Simulation summary

Task: estimate the r2SCAN+rVV10 result for CrGa2S4 (P-3m1).
Answer: density of states within about 0.2 eV of the Fermi energy 0.520 states/eV per atom, spin polarization ratio near the Fermi energy 76.84 % and maximum atom-resolved spin moment 3.497 μ_B

Task: estimate the optPBE-vdW result for Zn2SnPbSb4 (I-4) (at 3 GPa).
Answer: density of states within about 0.2 eV of the Fermi energy 0.086 states/eV per atom

Task: estimate the DFT-LDA result for TaVPt6 (Cmmm) (+2.4% biaxial strain in the (001) plane).
Answer: density of states within about 0.2 eV of the Fermi energy 0.674 states/eV per atom, spin polarization ratio near the Fermi energy 6.94 %, maximum atom-resolved spin moment 0.342 μ_B, energy difference ΔE with respect to the unstrained lattice 27.60 meV atom⁻¹ and mean in-plane normal stress in the tension-positive convention 12.32 GPa

Task: estimate the MS-PBEl result for Cu₅AgSi (P4/mmm).
Answer: density of states within about 0.2 eV of the Fermi energy 0.314 states/eV per atom

Task: estimate the r2SCAN+SOC result for Mg₂LaPt₂ (I4/mmm).
Answer: density of states within about 0.2 eV of the Fermi energy 0.434 states/eV per atom

Task: estimate the GGA-PBEsol result for Ta₄Mo₃ (R3̄m) (on the lattice of V4Mo3).
Answer: density of states within about 0.2 eV of the Fermi energy 0.462 states/eV per atom

Q: What does rSCAN give for Cu₂SnS₃ (Imm2) (+2% biaxial strain in the (001) plane)?
A: The density of states within about 0.2 eV of the Fermi energy is 0.052 states/eV per atom.

Q: What does optB88-vdW give for HfZrRu2Sb2 (P-4m2) (+2.4% uniaxial strain along [110], other dimensions held)?
A: The density of states within about 0.2 eV of the Fermi energy is 1.387 states/eV per atom, the energy difference ΔE with respect to the unstrained lattice is 8.420 meV atom⁻¹ and the axial stress under uniaxial loading (tensile positive) is 4.634 GPa.

Task: estimate the HSEsol result for Y₃RhGa₃Si₂ (P6̄2m).
Answer: density of states within about 0.2 eV of the Fermi energy 0.192 states/eV per atom

Q: What does HSEsol give for ordered TaNbGe₀.₅Si₀.₅ (P4mm)?
A: The density of states within about 0.2 eV of the Fermi energy is 0.364 states/eV per atom.

Q: What does DFT-LDA give for ZnAg₃ (Pm3̄m)?
A: The density of states within about 0.2 eV of the Fermi energy is 0.266 states/eV per atom and the mean carrier speed at the Fermi energy is 12.25 10⁵ m/s.

Q: What does HSE give for Ge₃SSeTe₄ (P3m1) (on the lattice of Hf3SSeTe4)?
A: The density of states within about 0.2 eV of the Fermi energy is 0.556 states/eV per atom.

Q: What does GGA-PBEsol give for HfIr (P4/mmm) (on the lattice of NbIr)?
A: The density of states within about 0.2 eV of the Fermi energy is 0.794 states/eV per atom and the mean carrier speed at the Fermi energy is 6.420 10⁵ m/s.

Q: What does HSE give for Ag₂In (C2/m) (on the lattice of Mg2In)?
A: The density of states within about 0.2 eV of the Fermi energy is 0.295 states/eV per atom.

Q: What does HSE give for TaNb₂SiC₄ (P3m1)?
A: The density of states within about 0.2 eV of the Fermi energy is 0.402 states/eV per atom.

Task: estimate the r2SCAN+rVV10 result for Sn₂Se₃ (R3̄m).
Answer: density of states within about 0.2 eV of the Fermi energy 0.354 states/eV per atom

Task: estimate the SCAN result for BaAsSi (P-6m2).
Answer: density of states within about 0.2 eV of the Fermi energy 0.411 states/eV per atom and mean carrier speed at the Fermi energy 7.072 10⁵ m/s

Task: estimate the optB86b-vdW+SOC result for HfIrCoAl (F4̄3m).
Answer: density of states within about 0.2 eV of the Fermi energy 0.390 states/eV per atom, maximum atom-resolved spin moment 0.913 μ_B and largest orbital moment magnitude on any atom 0.023 μ_B

Task: estimate the GGA-PBEsol result for PtCoO₂ (R3̄m) (at 15 GPa).
Answer: density of states within about 0.2 eV of the Fermi energy 0.154 states/eV per atom and mean carrier speed at the Fermi energy 6.823 10⁵ m/s

Q: What does HSE give for B20 MnSi?
A: The density of states within about 0.2 eV of the Fermi energy is 0.323 states/eV per atom, the spin polarization ratio near the Fermi energy is -24.69 % and the maximum atom-resolved spin moment is 3.018 μ_B.
Experiment gives it an ordered moment of 0.4 μB (B20, for Mn, approximate, low-temperature helical phase).

Q: What does GGA-PBEsol give for CaMg₃Au₄ (P4/mmm)?
A: The density of states within about 0.2 eV of the Fermi energy is 0.326 states/eV per atom.

Q: What does r²SCAN give for ordered In₀.₇₅Ga₀.₂₅P₀.₂₅Sb₀.₇₅ (R3m)?
A: The density of states within about 0.2 eV of the Fermi energy is 0.030 states/eV per atom.

Task: estimate the GGA-PBEsol result for AgCuFe₂O₄ (P6̄m2).
Answer: density of states within about 0.2 eV of the Fermi energy 0.848 states/eV per atom, spin polarization ratio near the Fermi energy -90.27 %, shear modulus (VRH average) 23.58 GPa, modulus of elasticity (Hill average) 67.61 GPa, C11 187.6 GPa and C12 171.6 GPa

Task: estimate the optPBE-vdW result for Y₂Au₂In (Cmmm).
Answer: density of states within about 0.2 eV of the Fermi energy 0.678 states/eV per atom

Q: What does MS-B86bl give for Ti₂MoC (C2/m) (on the lattice of Ti2NbC)?
A: The density of states within about 0.2 eV of the Fermi energy is 0.991 states/eV per atom and the mean carrier speed at the Fermi energy is 2.789 10⁵ m/s.

Q: What does DFT-LDA give for infinite-layer LaNiO₂ (-0.8% biaxial strain in the (001) plane)?
A: The density of states within about 0.2 eV of the Fermi energy is 0.310 states/eV per atom, the mean carrier speed at the Fermi energy is 4.964 10⁵ m/s and the maximum atom-resolved spin moment is 0.000 μ_B.

Task: estimate the DFT-LDA result for ScPtAl (P6̄2m).
Answer: density of states within about 0.2 eV of the Fermi energy 0.717 states/eV per atom

Task: estimate the SCAN result for SrMgPdGe₂ (I4̄m2) (+3% shear strain between [100] and [001]).
Answer: density of states within about 0.2 eV of the Fermi energy 0.321 states/eV per atom

Q: What does rev-vdW-DF2 give for Ru₂Co₂Ni (P2/m) (-3% biaxial strain in the (001) plane)?
A: The density of states within about 0.2 eV of the Fermi energy is 1.259 states/eV per atom, the spin polarization ratio near the Fermi energy is -26.07 % and the maximum atom-resolved spin moment is 1.682 μ_B.

Task: estimate the MS2 result for MnOsAl (P4/nmm).
Answer: density of states within about 0.2 eV of the Fermi energy 0.754 states/eV per atom

Q: What does BEEF-vdW give for LaRu₂Al₂B (P4/mmm)?
A: The density of states within about 0.2 eV of the Fermi energy is 0.366 states/eV per atom.

Q: What does rSCAN give for LiSrZnF₆ (P312)?
A: The density of states within about 0.2 eV of the Fermi energy is 1.040 states/eV per atom.